First-principles data

We ran DFT-PBEsol on wurtzite Al0.67Sc0.33N:Ge with 12.5% cation-site substitution and 4.17% of cation sites vacant for charge compensation (stress-free, one quasi-random Al24Sc16Ge6N48 cell, single domain) (remark: not checked against measurements) and found that its piezoelectric modulus e33 is 2.41 C/m2, its piezoelectric modulus e31 is -0.45 C/m2, its piezoelectric modulus e15 is -0.26 C/m2 and its e31,f is -1.85 C/m2.
When wurtzite-type AlN with boron substituted on 8.33% of the cation sites ((0001) film at +2% biaxial strain, one quasi-random Al44B4N48 cell, single domain) is calculated with DFT-r2SCAN (remark: not checked against measurements), the piezoelectric modulus e33 is 1.82 C/m2, the piezoelectric modulus e31 is -0.40 C/m2, the piezoelectric modulus e15 is -0.04 C/m2 and the e31,f is -0.98 C/m2.
When polar Pca2₁ ZrO2 with cation-site fractions of 6.25% Y and 6.25% Nb ((001) film at -2% biaxial strain, one quasi-random Zr28Y2Nb2O64 cell, single domain, axis 1 the long one and 3 along the polarization as counted from fluorite) is calculated with r2SCAN+rVV10 (remark: not checked against measurements), the piezoelectric modulus e33 is -1.02 C/m2, the piezoelectric modulus e31 is -0.95 C/m2, the piezoelectric modulus e32 is -2.00 C/m2, the piezoelectric modulus e15 is -0.05 C/m2 and the piezoelectric modulus e24 is 0.91 C/m2.
When (Mg, Ti)-codoped w-AlN with Mg on 25% and Ti on 25% of cation sites (stress-free, one quasi-random Al24Mg12Ti12N48 cell, single domain) is calculated with DFT-PBEsol (remark: not checked against measurements), the piezoelectric modulus e33 is 2.19 C/m2, the piezoelectric modulus e31 is -0.61 C/m2, the piezoelectric modulus e15 is -0.21 C/m2 and the e31,f is -2.04 C/m2.
We ran r2SCAN+rVV10 on wurtzite-type Al0.75Sc0.25N with gallium substituted on 25% of the cation sites (stress-free, one quasi-random Al24Sc12Ga12N48 cell, single domain) (remark: not checked against measurements) and found that its piezoelectric modulus e33 is 1.92 C/m2, its piezoelectric modulus e31 is -0.65 C/m2, its piezoelectric modulus e15 is -0.29 C/m2 and its e31,f is -1.57 C/m2.
When wurtzite Zn0.67Mg0.33O with Al on 4.17% of the cation sites and compensating vacancies on 2.08% of the cation sites (stress-free, one quasi-random Zn29Mg16Al2O48 cell, single domain) is calculated with DFT-HSE06 (remark: not checked against measurements), the piezoelectric modulus e33 is 1.33 C/m2, the piezoelectric modulus e31 is -0.59 C/m2, the piezoelectric modulus e15 is -0.41 C/m2 and the e31,f is -1.26 C/m2.
When (Zn, W)-codoped w-AlN with Zn on 25% and W on 8.33% of cation sites (stress-free, one quasi-random Al32Zn12W4N48 cell, single domain) is calculated with DFT-r2SCAN (remark: not checked against measurements; the gap is narrow, which makes responses unsure), the piezoelectric modulus e33 is 1.26 C/m2, the piezoelectric modulus e31 is -0.36 C/m2, the piezoelectric modulus e15 is -0.23 C/m2 and the e31,f is -0.78 C/m2.
When Hf0.5Zr0.5O2 (polar orthorhombic Pca2₁) doped with Pb on 9.38% of the cation sublattice and charge-balanced by vacancies on 4.69% of O sites (stress-free, one quasi-random Zr15Hf14Pb3O61 cell, single domain, axis 1 the long one and 3 along the polarization as counted from fluorite) is calculated with DFT (LDA) (remark: not checked against measurements), the piezoelectric modulus e33 is -1.76 C/m2, the piezoelectric modulus e31 is -1.23 C/m2, the piezoelectric modulus e32 is -2.17 C/m2, the piezoelectric modulus e15 is -0.16 C/m2 and the piezoelectric modulus e24 is 0.67 C/m2.
We ran DFT-r2SCAN on wurtzite AlN with Y on 8.33% of the cation sites ((0001) film at +3% biaxial strain, one quasi-random Al44Y4N48 cell, single domain) (remark: not checked against measurements) and found that its piezoelectric modulus e33 is 2.26 C/m2, its piezoelectric modulus e31 is -0.45 C/m2, its piezoelectric modulus e15 is -0.11 C/m2 and its e31,f is -1.38 C/m2.
We ran r2SCAN+rVV10 on Hf0.5Zr0.5O2 (polar orthorhombic Pca2₁) doped with In on 18.8% of the cation sublattice and charge-balanced by vacancies on 4.69% of O sites (stress-free, one quasi-random Hf13Zr13In6O61 cell, single domain, axis 1 the long one and 3 along the polarization as counted from fluorite) (remark: not checked against measurements; the polar phase is strongly distorted; a more distorted form of the stress-free polar phase is lower) and found that its piezoelectric modulus e33 is -0.44 C/m2, its piezoelectric modulus e31 is -0.26 C/m2, its piezoelectric modulus e32 is -0.85 C/m2, its piezoelectric modulus e15 is 0.01 C/m2 and its piezoelectric modulus e24 is 0.60 C/m2.
We ran DFT-r2SCAN on polar orthorhombic (Pca21) HfO2 with La on 3.12% of the cation sites, Sc on 3.12% of the cation sites and compensating vacancies on 1.56% of the O sites (stress-free, one quasi-random Hf30LaScO63 cell, single domain, axis 1 the long one and 3 along the polarization as counted from fluorite) (remark: not checked against measurements) and found that its piezoelectric modulus e33 is -1.31 C/m2, its piezoelectric modulus e31 is -1.73 C/m2, its piezoelectric modulus e32 is -1.58 C/m2, its piezoelectric modulus e15 is -0.30 C/m2 and its piezoelectric modulus e24 is 0.54 C/m2.
We ran DFT-r2SCAN on wurtzite-type GaN with indium substituted on 8.33% of the cation sites ((0001) film at -3% biaxial strain, one quasi-random Ga44In4N48 cell, single domain) (remark: not checked against measurements) and found that its piezoelectric modulus e33 is 0.46 C/m2, its piezoelectric modulus e31 is -0.72 C/m2, its piezoelectric modulus e15 is -0.46 C/m2 and its e31,f is -0.84 C/m2.
When wurtzite-type Al0.67Sc0.33N with indium substituted on 4.17% of the cation sites (stress-free, one quasi-random Al30Sc16In2N48 cell, single domain) is calculated with DFT-PBEsol (remark: not checked against measurements), the piezoelectric modulus e33 is 2.61 C/m2, the piezoelectric modulus e31 is -0.76 C/m2, the piezoelectric modulus e15 is -0.26 C/m2 and the e31,f is -2.60 C/m2.
When Ce-doped polar orthorhombic HfO2 (Pca2₁) with Ce on 25% of cation sites (stress-free, one quasi-random Hf24Ce8O64 cell, single domain, axis 1 the long one and 3 along the polarization as counted from fluorite) is calculated with DFT-PBEsol (remark: not checked against measurements), the piezoelectric modulus e33 is -1.08 C/m2, the piezoelectric modulus e31 is -0.67 C/m2, the piezoelectric modulus e32 is -0.93 C/m2, the piezoelectric modulus e15 is -0.04 C/m2 and the piezoelectric modulus e24 is 0.71 C/m2.
When wurtzite-type AlN with indium substituted on 8.33% of the cation sites ((0001) film at 0% biaxial strain, one quasi-random Al44In4N48 cell, single domain) is calculated with DFT-r2SCAN (remark: not checked against measurements), the piezoelectric modulus e33 is 1.40 C/m2, the piezoelectric modulus e31 is -0.57 C/m2, the piezoelectric modulus e15 is -0.32 C/m2 and the e31,f is -0.97 C/m2.
When wurtzite-type GaN with indium substituted on 16.7% of the cation sites ((0001) film at +3% biaxial strain, one quasi-random Ga40In8N48 cell, single domain) is calculated with DFT (LDA) (remark: not checked against measurements), the piezoelectric modulus e33 is 1.29 C/m2, the piezoelectric modulus e31 is -0.22 C/m2, the piezoelectric modulus e15 is -0.20 C/m2 and the e31,f is -0.59 C/m2.